| Crystal | Symmetry | System | Functional | Lattice thermal conductivity [W/(m K)] | Isotopically pure lattice thermal conductivity [W/(m K)] | Lattice thermal conductivity in 100 nm grains [W/(m K)] | Lattice thermal diffusivity [mm²/s] | Isochoric heat capacity [MJ/(m³ K)] | Heat capacity weighted anharmonic linewidth percent of frequency |
|---|---|---|---|---|---|---|---|---|---|
| CdIn2GeAs4 | I-42m, tetragonal | at 300 K | r²SCAN+rVV10 | 9.7 | 9.8 | 3.6 | 6.6 | 1.48 | 1.1 |